Calculated properties

Calculations on PtCu6 in R-3m with r2SCAN yield a density of states within about 0.4 eV of the Fermi level of 0.294 states/eV per atom.
With HSE06, we obtain for the neutral point defect Vac_Ag (site 3 of 3) in orthorhombic Ag5BiSc6 in Immm (24-atom cell) a density of states within about 0.4 eV of the Fermi level of 0.603 states/eV per atom.
Calculations on cubic CoGeSn in F-43m with LDA yield a density of states within about 0.4 eV of the Fermi level of 0.602 states/eV per atom.
Calculations on the point defect Au_Mg (site 2 of 2) in orthorhombic Mg4NiZn in Fmmm (1 in 16) with GAM yield a density of states within about 0.4 eV of the Fermi level of 0.417 states/eV per atom.
Calculations on Ba5Al6 in P-6m2 with r2SCAN yield a density of states within about 0.4 eV of the Fermi level of 0.637 states/eV per atom.
With r2SCAN, we obtain for triclinic Ni3P in P1 a density of states within about 0.4 eV of the Fermi level of 0.601 states/eV per atom.
Calculations on the point defect Pb_Ti (site 1 of 4) in rhombohedral HfN7Ti4Zr2 in R3m (25% Pb) with vdW-DF-cx yield a density of states within about 0.4 eV of the Fermi level of 0.278 states/eV per atom.
With HSE06, we obtain for the neutral point defect Vac_Nb (9-fold site) in triclinic IrNb4Ru5 in P-1 (30-atom cell) a density of states within about 0.4 eV of the Fermi level of 0.503 states/eV per atom.
Calculations on RhPd7 in Fm-3m with r2SCAN yield a density of states within about 0.4 eV of the Fermi level of 1.648 states/eV per atom.
Calculations on In substituting for Ga (site 3 of 3) in Sr2IrPt3Ga4 in C222 (1 in 12) with HISS yield a density of states within about 0.4 eV of the Fermi level of 0.320 states/eV per atom.
With LDA, we obtain for monoclinic Ir2RhTe6 in C2/m a density of states within about 0.4 eV of the Fermi level of 0.314 states/eV per atom.
Calculations on orthorhombic LaO2Te2Y in Aea2 with r2SCAN yield a density of states within about 0.4 eV of the Fermi level of 0.187 states/eV per atom and an energy of mixing from LaTeO and YTeO in the Cmce structure of 12.12 meV/atom.
With rVV10, we obtain for a neutral S vacancy (next to 2 Ti and 1 W) in Ti2WMoS8 in Pmm2 (24-atom cell) a density of states within about 0.4 eV of the Fermi level of 0.490 states/eV per atom.
Calculations on the point defect Re_Ti in A15 PtTi3 (1 in 24) with r2SCAN+SOC yield a density of states within about 0.4 eV of the Fermi level of 1.055 states/eV per atom.
Calculations on the point defect Al_Ge (site 2 of 3) in orthorhombic Ge4NiPt3Y2 in C222 (1 in 12) with HSE06 yield a density of states within about 0.4 eV of the Fermi level of 0.375 states/eV per atom.
With SOGGA, we obtain for tetragonal ordered Ta0.5Nb0.5Pd6Zn in I4/mmm a density of states within about 0.4 eV of the Fermi level of 0.497 states/eV per atom and an energy of mixing from TaPd6Zn and NbPd6Zn in the P4/mmm structure of 0.115 meV/atom.